According to DFT-r2SCAN, CaAg$_2$ZnF$_8$ (P$\bar{1}$) has a rms displacement along one axis at 298 K (Ag) of 0.104 Å, a rms displacement along one axis at 298 K (Ca) of 0.123 Å, a rms displacement along one axis at 298 K (Zn) of 0.104 Å and a rms displacement along one axis at 298 K (F) of 0.151 Å. At the DFT-r2SCAN level, Li4Ga3Si3O12Cl (P-43n) shows a rms displacement along one axis at 298 K (Li) of 0.121 Å, a rms displacement along one axis at 298 K (Ga) of 0.081 Å, a rms displacement along one axis at 298 K (Si) of 0.077 Å, a rms displacement along one axis at 298 K (O) of 0.094 Å and a rms displacement along one axis at 298 K (Cl) of 0.134 Å. According to r²SCAN+U, manganese dihydrogen diphosphate (C2/c) has a rms displacement along one axis at 298 K (Mn) of 0.092 Å, a rms displacement along one axis at 298 K (H) of 0.150 Å, a rms displacement along one axis at 298 K (P) of 0.083 Å and a rms displacement along one axis at 298 K (O) of 0.109 Å. At the DFT-r2SCAN level, LiSr$_3$OsO$_6$ (R$\bar{3}$c) shows a rms displacement along one axis at 298 K (Li) of 0.154 Å, a rms displacement along one axis at 298 K (Sr) of 0.076 Å, a rms displacement along one axis at 298 K (Os) of 0.058 Å and a rms displacement along one axis at 298 K (O) of 0.089 Å. According to DFT-r2SCAN, scandium(III) selenide (C2/c) has a rms displacement along one axis at 298 K (Sc) of 0.092 Å and a rms displacement along one axis at 298 K (Se) of 0.093 Å. At the r²SCAN+U+rVV10 level, CsVBr$_3$ (P6$_3$/mmc) shows a rms displacement along one axis at 298 K (Cs) of 0.166 Å, a rms displacement along one axis at 298 K (V) of 0.121 Å and a rms displacement along one axis at 298 K (Br) of 0.139 Å. According to r²SCAN+rVV10, Sr5Sn2P6 (Pbam) has a rms displacement along one axis at 298 K (Sr) of 0.100 Å, a rms displacement along one axis at 298 K (Sn) of 0.088 Å and a rms displacement along one axis at 298 K (P) of 0.095 Å. According to DFT-r2SCAN, Sr$_2$CuSi$_2$O$_7$ (P$\bar{4}$2$_1$m) has a rms displacement along one axis at 298 K (Sr) of 0.097 Å, a rms displacement along one axis at 298 K (Cu) of 0.110 Å, a rms displacement along one axis at 298 K (Si) of 0.079 Å and a rms displacement along one axis at 298 K (O) of 0.125 Å. According to r²SCAN+rVV10, Ga$_2$ZrI$_6$ (R$\bar{3}$) has a rms displacement along one axis at 298 K (Ga) of 0.193 Å, a rms displacement along one axis at 298 K (Zr) of 0.133 Å and a rms displacement along one axis at 298 K (I) of 0.162 Å. At the DFT-r2SCAN level, Sc$_5$As$_4$Te (Immm) shows a rms displacement along one axis at 298 K (Sc) of 0.084 Å, a rms displacement along one axis at 298 K (As) of 0.075 Å and a rms displacement along one axis at 298 K (Te) of 0.076 Å. At the r²SCAN+rVV10 level, ordered Rb$_{0.5}$Li$_{0.5}$Cl (Cmcm) shows a rms displacement along one axis at 298 K (Rb) of 0.159 Å, a rms displacement along one axis at 298 K (Li) of 0.155 Å and a rms displacement along one axis at 298 K (Cl) of 0.163 Å. According to DFT-r2SCAN, YScS$_3$ (Pnma) has a rms displacement along one axis at 298 K (Y) of 0.102 Å, a rms displacement along one axis at 298 K (Sc) of 0.087 Å and a rms displacement along one axis at 298 K (S) of 0.097 Å. At the DFT-r2SCAN level, Sc$_2$CrIr$_5$B$_2$ (P4/mbm) shows a rms displacement along one axis at 298 K (Sc) of 0.068 Å, a rms displacement along one axis at 298 K (Cr) of 0.060 Å, a rms displacement along one axis at 298 K (Ir) of 0.057 Å and a rms displacement along one axis at 298 K (B) of 0.072 Å. At the DFT-r2SCAN level, NiAs-type cobalt(II) selenide shows a rms displacement along one axis at 298 K (Co) of 0.090 Å and a rms displacement along one axis at 298 K (Se) of 0.087 Å. According to r²SCAN+rVV10, BaAl$_2$SnS$_6$ (C2/c) has a rms displacement along one axis at 298 K (Ba) of 0.110 Å, a rms displacement along one axis at 298 K (Al) of 0.098 Å, a rms displacement along one axis at 298 K (Sn) of 0.106 Å and a rms displacement along one axis at 298 K (S) of 0.105 Å. At the DFT-r2SCAN level, Ca$_2$BiH (P4/nmm) shows a rms displacement along one axis at 298 K (Ca) of 0.107 Å, a rms displacement along one axis at 298 K (Bi) of 0.096 Å and a rms displacement along one axis at 298 K (H) of 0.162 Å. At the DFT-r2SCAN level, KNd$_2$NbO$_6$ (C2/m) shows a rms displacement along one axis at 298 K (K) of 0.105 Å, a rms displacement along one axis at 298 K (Nd) of 0.068 Å, a rms displacement along one axis at 298 K (Nb) of 0.063 Å and a rms displacement along one axis at 298 K (O) of 0.086 Å. At the r²SCAN+U level, La2MnO6 (C2/c) shows a rms displacement along one axis at 298 K (La) of 0.077 Å, a rms displacement along one axis at 298 K (Mn) of 0.079 Å and a rms displacement along one axis at 298 K (O) of 0.107 Å. According to DFT-r2SCAN, Fe$_7$Ir (Im$\bar{3}$m) has a rms displacement along one axis at 298 K (Fe) of 0.067 Å and a rms displacement along one axis at 298 K (Ir) of 0.056 Å. At the DFT-r2SCAN level, KSmF4 (Pnma) shows a rms displacement along one axis at 298 K (K) of 0.112 Å, a rms displacement along one axis at 298 K (Sm) of 0.073 Å and a rms displacement along one axis at 298 K (F) of 0.100 Å. At the DFT-r2SCAN level, ZrFeRhAl (F$\bar{4}$3m) shows a rms displacement along one axis at 298 K (Zr) of 0.056 Å, a rms displacement along one axis at 298 K (Fe) of 0.064 Å, a rms displacement along one axis at 298 K (Rh) of 0.059 Å and a rms displacement along one axis at 298 K (Al) of 0.069 Å. At the r²SCAN+rVV10 level, BaP$_4$Te$_2$ (Pnma) shows a rms displacement along one axis at 298 K (Ba) of 0.119 Å, a rms displacement along one axis at 298 K (P) of 0.100 Å and a rms displacement along one axis at 298 K (Te) of 0.117 Å. According to r²SCAN+rVV10, ordered Sr$_{0.5}$Ca$_{0.5}$P (P$\bar{6}$2m) has a rms displacement along one axis at 298 K (Sr) of 0.090 Å, a rms displacement along one axis at 298 K (Ca) of 0.092 Å and a rms displacement along one axis at 298 K (P) of 0.092 Å. According to r²SCAN+U, NiScF$_6$ (R$\bar{3}$) has a rms displacement along one axis at 298 K (Ni) of 0.078 Å, a rms displacement along one axis at 298 K (Sc) of 0.082 Å and a rms displacement along one axis at 298 K (F) of 0.114 Å.